DFT results

Compound	Symmetry	Case	Functional	Computed band gap E_g [eV]	expt.
C14H10Bi4	P-1, #2	-	rVV10	0.0	-
Ti3HfY4O14	R-3m, #166	-	PBE0	5.3	-
MoNb2TaS8	Pmm2, #25	+0.5% uniaxial strain along [100]	rev-vdW-DF2	0.0	-
half-Heusler PtTiGe	F-43m, #216	+1.5% uniaxial strain along [110]	HSE06	1.6	-
Mn6Te5S	R3, #146	+1.6% uniaxial strain along [11-20]	HSE06	1.6	-
CoTi	Pm-3m, #221	-2% biaxial strain in the (110) plane	PBEsol+DMFT	0.0	unstrained CoTi (Pm-3m): band gap = 0 eV (a metal, no gap)
InAl3Ga4As6Sb2	Cm, #8	+2.4% uniaxial strain along [100], other dimensions held	SCAN+rVV10	0.4	-
wurtzite zinc polonide	-	+1% biaxial strain in the (0001) plane	r2SCAN0	1.4	-